Computed values

Within r²SCAN, CaCu2Al3 in P6/mmm is found to have a mean net atomic charge of Ca from Bader analysis of 1.36 e, a mean net atomic charge of Cu from Bader analysis of -1.61 e and a mean net atomic charge of Al from Bader analysis of 0.62 e.
Within r²SCAN, TaNi2Ru in P4/mmm is found to have a mean net atomic charge of Ta from Bader analysis of 1.38 e, a mean net atomic charge of Ni from Bader analysis of -0.35 e and a mean net atomic charge of Ru from Bader analysis of -0.68 e.
Ca4Zn3 in R-3m was studied in r²SCAN, where its mean net atomic charge of Ca from Bader analysis equals 1.24 e and its mean net atomic charge of Zn from Bader analysis equals -1.66 e.
Within r²SCAN, Zr2Co5ZnB2 in P4/mbm is found to have a mean net atomic charge of Zr from Bader analysis of 1.62 e, a mean net atomic charge of Co from Bader analysis of -0.39 e, a mean net atomic charge of Zn from Bader analysis of 0.01 e and a mean net atomic charge of B from Bader analysis of -0.64 e.
ScPd6Cu in P4/mmm was studied in r²SCAN, where its mean net atomic charge of Sc from Bader analysis equals 1.67 e, its mean net atomic charge of Pd from Bader analysis equals -0.33 e and its mean net atomic charge of Cu from Bader analysis equals 0.30 e.
Within r²SCAN, Na3Mg2H7 in I4/mmm is found to have a mean net atomic charge of Na from Bader analysis of 0.87 e, a mean net atomic charge of Mg from Bader analysis of 1.66 e and a mean net atomic charge of H from Bader analysis of -0.84 e.
Cr2RuIr9 in P4/mmm was studied in r²SCAN, where its mean net atomic charge of Cr from Bader analysis equals 1.14 e, its mean net atomic charge of Ru from Bader analysis equals 0.40 e and its mean net atomic charge of Ir from Bader analysis equals -0.30 e.
TaNb2Sn in P4/mmm was studied in r²SCAN, where its mean net atomic charge of Ta from Bader analysis equals 0.06 e, its mean net atomic charge of Nb from Bader analysis equals 0.34 e and its mean net atomic charge of Sn from Bader analysis equals -0.75 e.
Ti3Zn4Al2 in C2/m was studied in r²SCAN, where its mean net atomic charge of Ti from Bader analysis equals 1.10 e, its mean net atomic charge of Zn from Bader analysis equals -1.08 e and its mean net atomic charge of Al from Bader analysis equals 0.50 e.
Within r2SCAN+U, FeSnF4 in P-1 is found to have a mean net atomic charge of Fe from Bader analysis of 1.61 e, a mean net atomic charge of Sn from Bader analysis of 1.63 e and a mean net atomic charge of F from Bader analysis of -0.81 e.
Within r2SCAN+rVV10, C15H15N3O2 in P-1 is found to have a mean net atomic charge of C from Bader analysis of 0.23 e, a mean net atomic charge of H from Bader analysis of 0.10 e, a mean net atomic charge of O from Bader analysis of -1.23 e and a mean net atomic charge of N from Bader analysis of -0.83 e.
Ba5Pu2O12 in P-1 was studied in r2SCAN+U, where its mean net atomic charge of Ba from Bader analysis equals 1.61 e, its mean net atomic charge of Pu from Bader analysis equals 2.72 e and its mean net atomic charge of O from Bader analysis equals -1.12 e.